NiSi2 (Fm-3m), Si on Ni's site paired with interstitial Ni, lowest such form found
functional: PBEsol + dilute-defect thermodynamics
remark: not checked against measurements; which defect holds an off-stoichiometry is unsure
apparent defect formation energy at 300 °C, stoichiometric composition: 3.50 eV
effective formation energy at 300 °C with 0.2 at.% excess Ni: 3.79 eV
effective formation energy at 300 °C with 0.2 at.% excess Si: 3.08 eV

intermetallic ScAl (No. 221), aluminum-on-scandium antisite
functional: RPBE + dilute-defect thermodynamics
remark: not checked against measurements
apparent defect formation energy at 300 °C, stoichiometric composition: 1.04 eV
effective formation energy at 300 °C with 0.2 at.% excess Al: 0.00 eV
effective formation energy at 300 °C with 0.2 at.% excess Sc: 1.73 eV

TaSi₂ (tantalum silicide) (No. 180), tantalum-on-silicon antisite
functional: r2SCAN + dilute-defect thermodynamics
remark: not checked against measurements
apparent defect formation energy at 300 °C, stoichiometric composition: 3.39 eV
effective formation energy at 300 °C with 0.2 at.% excess Si: 6.39 eV
effective formation energy at 300 °C with 0.2 at.% excess Ta: 0.00 eV

intermetallic Pt₂Al₃ (No. 164), platinum-on-aluminum antisite, 2-fold Wyckoff position with site symmetry 3m.
functional: r2SCAN + dilute-defect thermodynamics
remark: not checked against measurements
apparent defect formation energy at 300 °C, stoichiometric composition: 2.72 eV
effective formation energy at 300 °C with 0.2 at.% excess Al: 4.57 eV
effective formation energy at 300 °C with 0.2 at.% excess Pt: 0.25 eV

CoSi (P213), interstitial Co, in an open site, not as a dumbbell, lowest such form found
functional: RPBE + dilute-defect thermodynamics
remark: not checked against measurements
apparent defect formation energy at 300 °C, stoichiometric composition: 4.06 eV
effective formation energy at 300 °C with 0.2 at.% excess Co: 3.49 eV
effective formation energy at 300 °C with 0.2 at.% excess Si: 5.20 eV

intermetallic Re₂Al (No. 139), aluminum-on-rhenium antisite
functional: RPBE + dilute-defect thermodynamics
remark: not checked against measurements
apparent defect formation energy at 300 °C, stoichiometric composition: 1.33 eV
effective formation energy at 300 °C with 0.2 at.% excess Al: 0.00 eV
effective formation energy at 300 °C with 0.2 at.% excess Re: 2.65 eV

intermetallic CuAl (No. 12), aluminum self-interstitial, in an interstitial hole, non-split, lowest formation energy among the sites found, unit cell with beta = 125 deg
functional: RPBE + dilute-defect thermodynamics
remark: not checked against measurements
apparent defect formation energy at 300 °C, stoichiometric composition: 1.34 eV
effective formation energy at 300 °C with 0.2 at.% excess Al: 1.09 eV
effective formation energy at 300 °C with 0.2 at.% excess Cu: 1.52 eV

RhSi (rhodium silicide) (No. 198), rhodium vacancy
functional: PBEsol + dilute-defect thermodynamics
remark: the same calculation in r2SCAN missed its lab check on diffusion in compounds
apparent defect formation energy at 300 °C, stoichiometric composition: 1.32 eV
effective formation energy at 300 °C with 0.2 at.% excess Rh: 2.31 eV
effective formation energy at 300 °C with 0.2 at.% excess Si: 0.00 eV

W₅Si₃ (tungsten silicide) (No. 140), silicon vacancy, on the 8-fold Wyckoff site (m.2m)
functional: r2SCAN + dilute-defect thermodynamics
remark: this method missed its lab check on diffusion in compounds
apparent defect formation energy at 300 °C, stoichiometric composition: 1.51 eV
effective formation energy at 300 °C with 0.2 at.% excess Si: 2.34 eV
effective formation energy at 300 °C with 0.2 at.% excess W: 1.20 eV

ZrAl (Cmcm), Zr on Al's site paired with interstitial Al, lowest such form found
functional: RPBE + dilute-defect thermodynamics
remark: not checked against measurements
apparent defect formation energy at 300 °C, stoichiometric composition: 3.31 eV
effective formation energy at 300 °C with 0.2 at.% excess Al: 3.92 eV
effective formation energy at 300 °C with 0.2 at.% excess Zr: 2.71 eV

intermetallic Al₂Y (No. 227), yttrium self-interstitial, non-split, open-site interstitial, lowest E_f of those found
functional: PBEsol + dilute-defect thermodynamics
remark: not checked against measurements
apparent defect formation energy at 300 °C, stoichiometric composition: 5.76 eV
effective formation energy at 300 °C with 0.2 at.% excess Al: 6.89 eV
effective formation energy at 300 °C with 0.2 at.% excess Y: 4.62 eV

AuAl2 (Fm-3m), Au on Al's site
functional: r2SCAN + dilute-defect thermodynamics
remark: not checked against measurements
apparent defect formation energy at 300 °C, stoichiometric composition: 1.41 eV
effective formation energy at 300 °C with 0.2 at.% excess Al: 2.82 eV
effective formation energy at 300 °C with 0.2 at.% excess Au: 0.00 eV

Pd₂Si (palladium silicide) (No. 189), silicon vacancy, Wyckoff multiplicity 2, site symmetry -6..
functional: r2SCAN + dilute-defect thermodynamics
remark: this method missed its lab check on diffusion in compounds; the crystal distorts easily, so it may depend on the cell
apparent defect formation energy at 300 °C, stoichiometric composition: 1.47 eV
effective formation energy at 300 °C with 0.2 at.% excess Pd: 0.43 eV
effective formation energy at 300 °C with 0.2 at.% excess Si: 2.09 eV

YSi (Cmcm), Y vacancy
functional: PBEsol + dilute-defect thermodynamics
remark: the same calculation in r2SCAN missed its lab check on diffusion in compounds
apparent defect formation energy at 300 °C, stoichiometric composition: 2.26 eV
effective formation energy at 300 °C with 0.2 at.% excess Si: 1.00 eV
effective formation energy at 300 °C with 0.2 at.% excess Y: 4.56 eV

NbSi₂ (niobium silicide) (No. 180), silicon self-interstitial, non-split, open-site interstitial, lowest E_f of those found
functional: RPBE + dilute-defect thermodynamics
remark: not checked against measurements
apparent defect formation energy at 300 °C, stoichiometric composition: 3.21 eV
effective formation energy at 300 °C with 0.2 at.% excess Nb: 4.29 eV
effective formation energy at 300 °C with 0.2 at.% excess Si: 2.18 eV

intermetallic Ni₂Al₃ (No. 164), nickel self-interstitial, non-split, open-site interstitial, lowest E_f of those found
functional: r2SCAN + dilute-defect thermodynamics
remark: not checked against measurements
apparent defect formation energy at 300 °C, stoichiometric composition: 0.57 eV
effective formation energy at 300 °C with 0.2 at.% excess Al: 0.91 eV
effective formation energy at 300 °C with 0.2 at.% excess Ni: 0.00 eV

LaSi₂ (lanthanum silicide) (No. 141), lanthanum-on-silicon antisite
functional: r2SCAN + dilute-defect thermodynamics
remark: not checked against measurements
apparent defect formation energy at 300 °C, stoichiometric composition: 5.86 eV
effective formation energy at 300 °C with 0.2 at.% excess La: 3.59 eV
effective formation energy at 300 °C with 0.2 at.% excess Si: 7.00 eV

intermetallic Al₈Mo₃ (No. 12), aluminum self-interstitial, in an interstitial hole, non-split, lowest formation energy among the sites found, unit cell with beta = 101 deg
functional: PBEsol + dilute-defect thermodynamics
remark: not checked against measurements
apparent defect formation energy at 300 °C, stoichiometric composition: 3.81 eV
effective formation energy at 300 °C with 0.2 at.% excess Al: 3.31 eV
effective formation energy at 300 °C with 0.2 at.% excess Mo: 4.27 eV

intermetallic Al₅Mo (No. 167), aluminum vacancy, site symmetry 3., multiplicity 12
functional: RPBE + dilute-defect thermodynamics
remark: the same calculation in r2SCAN missed its lab check on diffusion in compounds
apparent defect formation energy at 300 °C, stoichiometric composition: 0.96 eV
effective formation energy at 300 °C with 0.2 at.% excess Al: 1.09 eV
effective formation energy at 300 °C with 0.2 at.% excess Mo: 0.59 eV

VSi₂ (vanadium silicide) (No. 180), vanadium vacancy
functional: RPBE + dilute-defect thermodynamics
remark: the same calculation in r2SCAN missed its lab check on diffusion in compounds
apparent defect formation energy at 300 °C, stoichiometric composition: 1.92 eV
effective formation energy at 300 °C with 0.2 at.% excess Si: 0.00 eV
effective formation energy at 300 °C with 0.2 at.% excess V: 3.19 eV

intermetallic OsAl (No. 221), aluminum vacancy
functional: r2SCAN + dilute-defect thermodynamics
remark: this method missed its lab check on diffusion in compounds; uses lower magnetic states in which it wasn't relaxed
apparent defect formation energy at 300 °C, stoichiometric composition: 3.51 eV
effective formation energy at 300 °C with 0.2 at.% excess Al: 4.01 eV
effective formation energy at 300 °C with 0.2 at.% excess Os: 3.01 eV

intermetallic Al₃Ni (No. 62), aluminum-on-nickel antisite
functional: PBEsol + dilute-defect thermodynamics
remark: not checked against measurements
apparent defect formation energy at 300 °C, stoichiometric composition: 1.61 eV
effective formation energy at 300 °C with 0.2 at.% excess Al: 0.20 eV
effective formation energy at 300 °C with 0.2 at.% excess Ni: 2.66 eV

Mo₅Si₃ (molybdenum silicide) (No. 140), Mo_Si–Si_i complex, energetically most favorable configuration among those sampled
functional: PBEsol + dilute-defect thermodynamics
remark: not checked against measurements
apparent defect formation energy at 300 °C, stoichiometric composition: 5.59 eV
effective formation energy at 300 °C with 0.2 at.% excess Mo: 5.10 eV
effective formation energy at 300 °C with 0.2 at.% excess Si: 6.11 eV

ZrSi2 (Cmcm), Zr on Si's site, site of multiplicity 4 and symmetry m2m, lowest such form found
functional: r2SCAN + dilute-defect thermodynamics
remark: not checked against measurements
apparent defect formation energy at 300 °C, stoichiometric composition: 4.10 eV
effective formation energy at 300 °C with 0.2 at.% excess Si: 5.75 eV
effective formation energy at 300 °C with 0.2 at.% excess Zr: 0.80 eV